ZnBeO2 (Pna21), temperature: 300 / DFT-r2SCAN / lattice thermal conductivity along [001] at 300 K obtained by solving the BTE with r2SCAN force constants: 24.08 W/m·K
Pr2SiO4(CN2) (P-1) / r²SCANh / high-frequency dielectric constant: 3.62 / lowest optical phonon frequency at Γ: 64 cm-1 / highest phonon frequency at Γ with the non-analytical term correction: 2156 cm-1
SrPb2(BO3)2 (P-3) / r²SCAN+rVV10 / volume per atom: 16.9 A^3/atom
Sc3Hf3N5 (C2/m), (101) surface / DFT-r2SCAN / E_surf: 1.59 J/m2
CaAu2Si2 (I4/mmm) / the Boltzmann equation for a metal (r²SCAN, scaled by Ziman's formula, with PBEsol's spin-orbit correction) / phonon-limited resistivity at 77 K from the Ziman formula (r2SCAN, including any spin-orbit correction): 2.69 micro-ohm cm
MoTeSe (P-3m1) / perturbation theory (r²SCAN) / electronic contribution to the dielectric constant as entered in AMSET: 14.4
Ti2NbZn (I4/mmm) / r²SCAN+rVV10, with independent particles / imaginary part of the film's refractive index at 193 nm: 1.76 / n_film(193 nm): 1.32 / layer thickness d (OD = 3, λ = 193 nm): 63 nm
Hf4CO (P2/m) / DFT-r2SCAN / ΔE_f: -1.31 eV atom⁻¹
InGeTe2 (R-3m) / G0W0 from r²SCAN / quasiparticle band narrowing at the Fermi energy (G₀W₀ on top of r²SCAN): -2 % / occupied quasiparticle bandwidth from one-shot GW on r2SCAN: 6.39 eV / Fermi-level renormalisation factor Z from single-shot GW on r²SCAN: 0.75
PbGa2Te2Se2 (Cccm), (023) surface / r²SCAN+rVV10 / E_surf: 0.36 J/m2
TiSnO4 (I41md), gap: G0W0 / the Bethe-Salpeter equation (on r²SCAN's bands) / lowest singlet exciton binding energy from the Bethe–Salpeter equation: 0.400 eV / E(first non-dark singlet) − E(S_1): 278 meV / singlet–triplet exchange splitting of the lowest exciton: 9.3 meV
MnFe4Ga (P-3m1) / DFT-r2SCAN / ratio of the second-largest to the largest principal plasma energy: 0.97 / planar-surface α_s: 40 % / visible light transmission (VLT) at 10 nm film thickness: 26.8 % / −Re(ε)/Im(ε) at a wavelength of 555 nm: 0.18 / R(555 nm): 53 % / polarised reflectance contrast ΔR at 555 nm: 5 points